Calculated properties

Within DFT-r2SCAN, the Ba-Sr-Zn compound BaSr3Zn [Pm-3m, cubic] is found to have a calculated band gap Eg of 0.0 eV. Within r²SCAN+U, the potassium uranium iodide K2UI5 [Pnma, orthorhombic] is found to have an absolute value of the spin moment μS at the U site (SOC included) of 2.77 Bohr magnetons and a net μ_spin (SOC) of 2.90 μB per formula unit.